Calculated properties

Calculations on Mg2Pd4AlSb (space group P4/mmm) with DFT-r2SCAN yield a shear modulus of 37 GPa and a Young's modulus of 101 GPa.

Calculations on Mg4Au5Sn4 (space group No. 215) with DFT-PBE yield a shear modulus of 23 GPa and a Young's modulus of 62 GPa.

With DFT-r2SCAN, we obtain for Re2Os4Ir3Be6 (space group No. 139) a shear modulus of 161 GPa and a Young's modulus of 408 GPa.

Calculations on rutile WO2 (space group P42/mnm) (no spin) with DFT-PBE yield a shear modulus of 152 GPa and a Young's modulus of 389 GPa.

With DFT-r2SCAN, we obtain for PbF4 (space group No. 141) a shear modulus of 29 GPa and a Young's modulus of 74 GPa.

Calculations on YNi2Al3 (space group P6/mmm) with DFT-r2SCAN yield a shear modulus of 78 GPa and a Young's modulus of 194 GPa.

Calculations on RbBeH3 (space group Pm-3m) with DFT-r2SCAN yield a shear modulus of 45.5 GPa and a Young's modulus of 105 GPa.

With DFT-r2SCAN, we obtain for Th2Ga (space group I4/mcm) a shear modulus of 33 GPa and a Young's modulus of 85 GPa.